DFT results

At the r²SCAN level, ZnNi8Co2 (space group C2/m) shows a C44 of 147 GPa, a C55 of 69.8 GPa, a C66 of 137 GPa, a C15 of -26.8 GPa, a C25 of -10.8 GPa and a C35 of 30.7 GPa.
According to r²SCAN, RuGe2 (space group C2/m) has a C11 of 411 GPa, a C12 of 87.2 GPa, a C13 of 82.4 GPa, a C22 of 209 GPa, a C23 of 84.2 GPa and a C33 of 275 GPa.